Computed values

- ordered Cd₀.₄Hg₀.₄Zn₀.₂S [R3m], biaxial ε∥ = -1.5%, (0001) plane: PBEsol lowest ω_opt(Γ) (< 0 if imaginary) 20.72 cm^-1
- Zr₃HfCN₃ [I4mm]: MACE-MPA-0 (machine-learned potential) elastic stiffness coefficient c44 136.2 GPa, isotropic Poisson ratio (VRH) 0.244, longitudinal sound velocity vl (polycrystalline) 7.348 km s⁻¹, aggregate shear-wave velocity VS 4.277 km s⁻¹, elastic-constant Debye temperature TD 612.9 K
- ordered Cs₃TeSe₀.₅S₀.₅ [P3], keeping the Fr₆Te₂SeS lattice: r2SCAN theoretical energy band gap 1.8 eV
- NaAlSnTeSe₃ [P1]: AM05 theoretical energy band gap 1.8 eV
- TaS₂ [R3̄m], biaxial ε∥ = -0.8%, (0001) plane: r2SCAN+D3(BJ) lattice parameter a 3.335 angstrom, length of lattice vector c 18.18 angstrom, crystallographic density Dx 6.970 g/cm^3, mean nearest-neighbor separation 2.459 angstrom, distance from sulfur to the closest atom in its first coordination shell 2.459 angstrom, distance from S to its farthest first-shell neighbor 2.459 angstrom [observed: unstrained TaS2 (trigonal): density = 7.1 g/cm³ (powder, pyknometric)]
- SrNb₂O₆ [C2/m]: SevenNet-0 (machine-learned potential) lowest ω_opt(Γ) (< 0 if imaginary) 97.19 cm^-1
- ordered In₂.₅Ga₀.₅S₄ [I4̄], uniaxially strained by -2% along [110]: PET-OMAD-S (machine-learned potential) (remark: doubtful: this method may have relaxed the cell to another structure than the given one; without LO-TO splitting) highest optical phonon frequency at Γ 326 cm^-1
- Pb₂SnSSe₂ [P3̄m1]: HISS (remark: doubtful) effective mass of electrons 0.14 mₑ
- WRu₅Si₄ [P4/mmm]: BEEF-vdW (remark: doubtful) electronic DOS in a window of about ±0.2 eV centered on the Fermi energy 0.271 states/eV per atom
- ordered Y₂NBr₂.₅Cl₀.₅ [Cm]: r2SCAN+D3(BJ)-ATM reciprocal of the direction-averaged inverse hole effective mass 2.720 mₑ, enthalpy of mixing ΔH_mix from the C2/m end members Y₂NCl₃ and Y₂NBr₃ -4.047 meV atom⁻¹
- ordered Mg₀.₅Zn₀.₅Hf₂In₃ [C2/m]: PBEsol theoretical energy band gap 0.0 eV
- Mg₃Ir₂RuIn₃ [P6̄2m]: WC electronic DOS in a window of about ±0.2 eV centered on the Fermi energy 0.668 states/eV per atom
- Pt2Pd3 [I4/mmm], +1.5% biaxial strain in the (110) plane, other dimensions held: r2SCAN theoretical energy band gap 0.0 eV
- BaPt₂Au₃ [Cmmm]: PET-OMat-S (machine-learned potential) aggregate shear-wave velocity VS 1.675 km s⁻¹, elastic-constant Debye temperature TD 201.0 K
- Ti6Al2C [P-62m]: LDA ΔEf -0.4 eV atom⁻¹
- WC-type ZrTe: HISS electronic DOS in a window of about ±0.4 eV centered on the Fermi energy 0.141 states/eV per atom
- Hg₂AuCu [P4/mmm]: MACE-MPA-0 (machine-learned potential) (remark: doubtful: the cell and its end members may not have kept one structure) enthalpy of mixing ΔH_mix from the Pm3̄m end members Au₃Cu and Hg₃Cu 5.799 meV atom⁻¹
- ordered HgS₀.₅Se₀.₂₅Te₀.₂₅ [Cm]: r2SCAN volume 27 Å3/atom
- LaCuOTe [P4/nmm]: LAK theoretical energy band gap 1.6 eV [observed: band gap = 2.31 eV (P4/nmm, 298 K, bulk)]
- ordered ZnS₀.₈Te₀.₂ [I4̄]: PET-OMat-S+D3(BJ) (machine-learned potential) volume 21 Å3/atom
- LiZnPSe₄ [I4̄]: EV93 reciprocal of the direction-averaged inverse hole effective mass 0.870 mₑ
- ordered Hg₀.₄Zn₀.₆S₀.₆Te₀.₄ [R3m]: Stillinger-Weber (force field) bulk modulus B0 83 GPa
- D022 VAl₃, uniaxially strained by +0.8% along [100]: HSE06 (remark: without LO-TO splitting) highest optical phonon frequency at Γ 396 cm^-1
- Sb₂Te₃ [I4₁md], keeping the In₂Te₃ lattice: PBEsol (remark: doubtful: the gap is so narrow that the bands may be crossed or inverted) theoretical Eg (direct) 0.339 eV
- CaIn2P2 [R-3m]: r2SCAN ΔEf -0.8 eV atom⁻¹
- In₃P₂As [P3̄m1], under uniaxial strain of +1% in the [0001] direction, other dimensions fixed: r2SCAN ρ0 × λ (∥ c) 12.81 10⁻¹⁶ Ω m², strain-induced change in total energy 0.906 meV atom⁻¹, uniaxial stress σ (positive in tension) 1.212 GPa
- ScAuAg₂ [I4/mmm]: optB88-vdW ΔEf -0.4 eV atom⁻¹
- Mo₂IrRh [P4/mmm]: optB88-vdW ΔEf -0.3 eV atom⁻¹
- YBiOS₂ [Ima2]: r2SCAN+D3(BJ) theoretical energy band gap 1.9 eV
- ordered MgSe₀.₂₅Te₀.₇₅ [R3m], biaxial ε∥ = -1.6%, (0001) plane: PBEsol+D3 strain-induced change in total energy 3.411 meV atom⁻¹, average in-plane stress (tensile positive) -1.116 GPa
- Cs₂CaCd₂S₄ [C2/m]: r2SCAN effective mass of electrons 0.31 mₑ
- Ba2Al4Si3Sn [P-4m2]: r2SCAN electronic DOS in a window of about ±0.2 eV centered on the Fermi energy 0.344 states/eV per atom